surface-fluorinated monoclinic HfO2(-111) (F areal density 18.3 nm⁻²), recoil ejection of F from the surface, kick along the outward normal to the F atom, which has 2 F-Hf bonds to the surface and lies 0.78 Å below the highest atom, 1.31 nm² cell at 0 K; r²SCAN; mean length of its F-Hf bonds to the surface (before the kick): 2.18 Å; Bader charge of the kicked F (before the kick): -0.70 e; mean Bader charge of the Hf bonded to it (before the kick): 2.71 e